Within PBEsol+DMFT at 600 K with a fixed double counting, paramagnetic, MnAs2 (space group Pnnm) (double counting: fixed, bands: pbesol, kelvin: 600) is found to have a paramagnet's gap by DMFT of 0.0 eV, a lasting local moment by DMFT of 2.90 μB and a largest instantaneous local moment along one axis by DMFT of 3.17 μB. Al4 Co8 Fe3 Zr1 (space group No. 139) (double counting: fixed, kelvin: 600) was studied in r2SCAN+DMFT at 600 K with a fixed double counting, paramagnetic, where its paramagnet's gap by DMFT equals 0.0 eV, its paramagnet's largest lasting local moment along one axis by DMFT equals 2.53 μB and its largest instantaneous local moment along one axis by DMFT equals 2.75 μB. Within PBEsol+DMFT at 600 K with a fixed double counting, paramagnetic, Co2 Ge1 Ta1 (space group No. 194) (double counting: fixed, bands: pbesol, kelvin: 600) is found to have a paramagnet's gap by DMFT of 0.0 eV, a mass enhancement by DMFT of 1.31, an electronic heat capacity coefficient γ by DMFT, per formula unit of 9.3 mJ/(mol K²), a paramagnet's largest lasting local moment along one axis by DMFT of 0.16 μB and a largest instantaneous local moment along one axis by DMFT of 1.41 μB. Cu1 Ni1 Si2 V2 (space group No. 26) (double counting: fixed, bands: pbesol, kelvin: 600) was studied in PBEsol+DMFT at 600 K with a fixed double counting, paramagnetic, where its paramagnet's gap by DMFT equals 0.0 eV, its mass enhancement by DMFT equals 1.36, its electronic heat capacity coefficient γ by DMFT, per formula unit equals 12.8 mJ/(mol K²), its paramagnet's largest lasting local moment along one axis by DMFT equals 0.43 μB and its largest instantaneous local moment along one axis by DMFT equals 1.97 μB. B4 Co3 La2 Ni1 (space group No. 21) (double counting: fixed, bands: r2scan, kelvin: 600) was studied in r2SCAN+DMFT at 600 K with a fixed double counting, paramagnetic, where its paramagnet's gap by DMFT equals 0.0 eV, its mass enhancement by DMFT equals 1.12, its electronic heat capacity coefficient γ by DMFT, per formula unit equals 8.9 mJ/(mol K²), its paramagnet's largest lasting local moment along one axis by DMFT equals 0.06 μB and its largest instantaneous local moment along one axis by DMFT equals 1.39 μB. Within PBEsol+DMFT at 600 K with a fixed double counting, paramagnetic, LiFe3Ni3SiP3 (space group Amm2) is found to have a paramagnet's gap by DMFT of 0.0 eV, a mass enhancement by DMFT of 2.00, an electronic heat capacity coefficient γ by DMFT, per formula unit of 55.6 mJ/(mol K²), a largest instantaneous local moment along one axis by DMFT of 2.00 μB and a paramagnet's largest lasting local moment along one axis by DMFT of 1.10 μB. Within PBEsol+DMFT at 600 K with a fixed double counting, paramagnetic, VSi₆C₆HS₂ (space group No. 156) is found to have a paramagnet's gap by DMFT of 0.0 eV, a mass enhancement by DMFT of 1.38, an electronic heat capacity coefficient γ by DMFT, per formula unit of 3.9 mJ/(mol K²), a largest instantaneous local moment along one axis by DMFT of 1.94 μB and a paramagnet's largest lasting local moment along one axis by DMFT of 0.49 μB. Within r2SCAN+DMFT at 600 K with a fixed double counting, paramagnetic, Fe2 Ge3 Sc3 (space group No. 63) (double counting: fixed, bands: r2scan, kelvin: 600) is found to have a paramagnet's gap by DMFT of 0.0 eV, a mass enhancement by DMFT of 1.49, an electronic heat capacity coefficient γ by DMFT, per formula unit of 16.5 mJ/(mol K²), a paramagnet's largest lasting local moment along one axis by DMFT of 0.54 μB and a largest instantaneous local moment along one axis by DMFT of 1.88 μB. Fe3 Ge4 Rh1 Y2 (space group No. 115) (double counting: fixed, bands: r2scan, kelvin: 600) was studied in r2SCAN+DMFT at 600 K with a fixed double counting, paramagnetic, where its paramagnet's gap by DMFT equals 0.0 eV. Within PBEsol+DMFT at 600 K with a fixed double counting, paramagnetic, Al1 Mn2 O2 Ru2 Zr7 (space group No. 44) (double counting: fixed, bands: pbesol, kelvin: 600) is found to have a paramagnet's gap by DMFT of 0.0 eV, a mass enhancement by DMFT of 1.95, an electronic heat capacity coefficient γ by DMFT, per formula unit of 43.1 mJ/(mol K²), a lasting local moment by DMFT of 1.73 μB and an instantaneous local moment by DMFT of 2.69 μB. Within PBEsol+DMFT at 600 K with a fixed double counting, paramagnetic, Mo2CrB2 (space group P4/mbm) (double counting: fixed, kelvin: 600) is found to have a paramagnet's gap by DMFT of 0.0 eV, a mass enhancement by DMFT of 1.30, an electronic heat capacity coefficient γ by DMFT, per formula unit of 9.7 mJ/(mol K²), a paramagnet's largest lasting local moment along one axis by DMFT of 0.40 μB and a largest instantaneous local moment along one axis by DMFT of 1.95 μB. Within r2SCAN+DMFT at 600 K with a fixed double counting, paramagnetic, MoCrRh5Pt (space group Amm2) (double counting: fixed, bands: r2scan, kelvin: 600) is found to have a paramagnet's gap by DMFT of 0.0 eV, a lasting local moment by DMFT of 1.65 μB and an instantaneous local moment by DMFT of 2.66 μB. Within r2SCAN+DMFT at 600 K with a fixed double counting, paramagnetic, Co3Ni4Cu (space group R-3m) (double counting: fixed, bands: r2scan, kelvin: 600) is found to have a paramagnet's gap by DMFT of 0.0 eV, a paramagnet's largest lasting local moment along one axis by DMFT of 0.61 μB and a largest instantaneous local moment along one axis by DMFT of 1.56 μB. Co1 Zn1 (space group No. 20) was studied in r2SCAN+DMFT at 600 K with a fixed double counting, paramagnetic, where its paramagnet's gap by DMFT equals 0.0 eV, its largest instantaneous local moment along one axis by DMFT equals 1.47 μB and its paramagnet's largest lasting local moment along one axis by DMFT equals 0.60 μB. C4 Mn2 V3 (space group No. 164) (double counting: fixed, bands: r2scan, kelvin: 600) was studied in r2SCAN+DMFT at 600 K with a fixed double counting, paramagnetic, where its paramagnet's gap by DMFT equals 0.0 eV, its paramagnet's largest lasting local moment along one axis by DMFT equals 1.14 μB and its largest instantaneous local moment along one axis by DMFT equals 2.24 μB. Within r2SCAN+DMFT at 600 K with a fixed double counting, paramagnetic, B1 Co1 Ni2 (space group No. 62) (double counting: fixed, bands: r2scan, kelvin: 600) is found to have a paramagnet's gap by DMFT of 0.0 eV, a paramagnet's largest lasting local moment along one axis by DMFT of 0.58 μB and a largest instantaneous local moment along one axis by DMFT of 1.49 μB.